At the HSE06 level, Pb2CdS3 (space group #71) shows a calculated energy band gap of 1.16 eV.